Computed values

crystal & symmetry & case & method & E$_{vac}$ − E$_{VBM}$ [eV] \\
\hline
Cd2ZnSe2S & Cmc21 & (100) surface, ending in CdSe over ZnS, from the bulk band edges & HSE06 & 6.36 \\
(100) arsenic dioxide surface & Pnma, #62 & top layer O (out of 3 O), then As, 2 O (out of 3 O) and As, from the bulk band edges & r²SCAN+rVV10 & 9.41 \\
(210) potassium tritelluride surface & Pnma, #62 & top layer KTe, then Te, from the bulk band edges & r²SCAN+rVV10 & 4.01 \\
BaVO$_2$(AsO$_4$) & P2$_1$/c, #14 & (001)-oriented surface, top layer O, then BaV, from the bulk band edges & HSE06 & 8.31 \\
(0001) MgBe$_2$N$_2$ surface & P$\bar{3}$m1, #164 & top layer Be, then N, from the bulk band edges & r2SCAN & 4.56 \\
PdP2O6 & Pmna & (001) surface, ending in half a plane of O over 2 O and PdP2, from the bulk band edges & HSE06 & 9.38 \\
(011) double perovskite NaCa$_2$IO$_6$ surface & - & top layer a half layer of Na, then O, from the bulk band edges & HSE06 & 6.11 \\
Cd2Mn3O8 & C2/m & (001) surface, ending in O over O and 2 Mn, from the bulk band edges & HSE06 & 7.75 \\